Within r²SCAN, a Ga atom (bonded to 4 O at 1.82 to 1.88 Å) (the higher in coupling of 2 such) in amorphous InGaZnO4 (defect-free, quenched sample 1) (remark: such values missed their lab check; a learned potential made the glass) is found to have a NQCC C_Q for Ga-71 of 14.3 MHz and an electric field gradient asymmetry parameter of 0.67.